Simulation summary

tetragonal (P42/nmc) ZrO2:Ga with Ga at a cation-site fraction of 6.25% and compensating V_O at an O-site fraction of 1.56%, in-plane cell vectors of the polar phase's (001) plane scaled by -3% biaxial strain, own orientation of lowest energy, one special quasi-random Zr30Ga2O63 cell
functional: DFT (LDA)
remark: not checked against measurements
mean optical permittivity: 5.49

ZrO2 with the tetragonal P42/nmc structure, unstrained
functional: DFT-PBEsol
remark: not checked against measurements
mean optical permittivity: 5.59

Al-Nb co-doped m-ZrO2 (P21/c), 12.5 cat% Al and 12.5 cat% Nb, cell and ions relaxed to zero stress, single Zr24Al4Nb4O64 SQS cell
functional: DFT-HSE06
remark: not checked against measurements
mean optical permittivity: 4.53

tetragonal (P42/nmc) Hf0.5Zr0.5O2:Sc with Sc at a cation-site fraction of 12.5% and compensating V_O at an O-site fraction of 3.12%, in-plane cell vectors of the polar phase's (001) plane scaled by 0% biaxial strain, own orientation of lowest energy, one special quasi-random Hf14Zr14Sc4O62 cell
functional: DFT-PBEsol
remark: not checked against measurements; the tetragonal cell is distorted, and is tetragonal only on average
mean optical permittivity: 5.20

polar o-phase ZrO2 with Ge on 6.25% of cation sites, the dopants occupying neighbouring cation planes one after another, perpendicular to the Pca2_1 c axis, fully relaxed Zr30Ge2O64 supercell
functional: DFT-HSE06
remark: not checked against measurements
mean optical permittivity: 4.62

ZrO2 in the tetragonal P42/nmc phase with 6.25% yttrium and 6.25% niobium substitution on the cation sublattice, in-plane cell vectors of the polar phase's (001) plane scaled by 0% biaxial strain, own orientation of lowest energy, one special quasi-random Zr28Y2Nb2O64 cell
functional: DFT-r2SCAN
remark: not checked against measurements
mean optical permittivity: 5.04

ZrO2 in the polar orthorhombic Pca2₁ phase with Al on 6.25% of the cation sublattice, layered by filling adjacent cation planes ⊥ b in turn, and charge-compensating vacancies on 1.56% of O sites, fully relaxed Zr30Al2O63 supercell
functional: DFT-r2SCAN
remark: not checked against measurements
mean optical permittivity: 4.88

tetragonal (P42/nmc) ZrO2:Sr with Sr at a cation-site fraction of 3.12% and compensating V_O at an O-site fraction of 1.56%, in-plane cell vectors of the polar phase's (001) plane scaled by -1% biaxial strain, own orientation of lowest energy, one special quasi-random Zr31SrO63 cell
functional: DFT (LDA)
remark: not checked against measurements
mean optical permittivity: 5.50

tetragonal (P42/nmc) Hf0.5Zr0.5O2:Mg with Mg at a cation-site fraction of 3.12% and compensating V_O at an O-site fraction of 1.56%, in-plane cell vectors of the polar phase's (111) plane scaled by +1% biaxial strain, own orientation of lowest energy, one special quasi-random Zr16Hf15MgO63 cell
functional: DFT-PBEsol
remark: not checked against measurements; the tetragonal cell is distorted, and is tetragonal only on average
mean optical permittivity: 5.26

tetragonal (P42/nmc) ZrO2:La with La at a cation-site fraction of 6.25% and compensating V_O at an O-site fraction of 1.56%, in-plane cell vectors of the polar phase's (001) plane scaled by -2% biaxial strain, own orientation of lowest energy, one special quasi-random Zr30La2O63 cell
functional: DFT-r2SCAN
remark: not checked against measurements; the tetragonal cell is distorted, and is tetragonal only on average
mean optical permittivity: 4.98

polar orthorhombic (Pca21) ZrO2 with Ce on 18.8% of the cation sites, stress-free, one quasi-random Zr26Ce6O64 cell
functional: DFT-PBEsol
remark: not checked against measurements
mean optical permittivity: 5.97

12.5% Ce-substituted polar orthorhombic HfO2 (space group Pca21), clustered dopant configuration, fully relaxed Hf28Ce4O64 supercell
functional: r2SCAN+rVV10
remark: not checked against measurements
mean optical permittivity: 5.02